DFT results

r2SCAN with semicore states run on amorphous In-Ga-Zn oxide (In:Ga:Zn = 2:2:1), O atom (bonded to 1 In, 1 Ga and 2 Zn at 1.84 to 2.39 Å), defect-free, quenched sample 4 (remark: such values missed their lab check; a learned potential made the glass) finished: ¹⁷O QCC (C_Q) = -3.16 MHz
r²SCAN run on amorphous In-Ga-Zn oxide (In:Ga:Zn = 2:3:1), O atom (bonded to 3 In and 1 Ga; 2.88 Å from the defect) at interstitial H (charge -1; as a hydroxyl; nearest metals Ga at 2.3 Å, Ga at 2.4 Å, Ga at 2.5 Å, In at 2.5 Å and In at 2.8 Å) (remark: such values missed their lab check; a learned potential made the glass; it may ionize in a larger cell; metals trap two of the electrons, and in HSE06 such forms are almost never as stable as charge +1; the sign means little, as η is near 1) finished: ¹⁷O QCC (C_Q) = -2.88 MHz, quadrupolar asymmetry parameter ηQ = 0.99
r2SCAN with semicore states run on amorphous InGaZnO₄ (a-InGaZnO₄), O atom (bonded to 3 In and 1 Zn at 2.07 to 2.27 Å), defect-free, quenched sample 8 (remark: such values missed their lab check; a learned potential made the glass) finished: ¹⁷O QCC (C_Q) = 4.20 MHz
LAK on r2SCAN geometries run on amorphous In-Ga-Zn-O (In:Ga:Zn = 3:2:1), O atom (bonded to 1 In and 2 Ga; 3.13 Å from the defect) at an O vacancy (charge 0; the missing O was bonded to 2 In and 1 Ga; nearest metals In at 1.8 Å, In at 2.3 Å, Ga at 2.6 Å, Ga at 3.0 Å and Ga at 3.3 Å) (remark: such values missed their lab check; a learned potential made the glass; it may ionize in a larger cell) finished: ¹⁷O QCC (C_Q) = 5.58 MHz